DFT results

formula & space group & system & theory & remark & ΔHf [eV per atom] \\
\hline
tetragonal Mg₂Co₂Si & P4/mbm & - & PBEsol & - & -0.24 \\
orthorhombic Hf₂ZrN₂O₃ & Amm2 & - & PBEsol & - & -2.75 \\
monoclinic SnPt₃S₈ & P2/m & sheet, 1L & rVV10 & - & -0.39 \\
tetragonal BaRu₂BP & I4mm & - & TM & doubtful: it includes the strain energy of another functional's geometry & -0.59 \\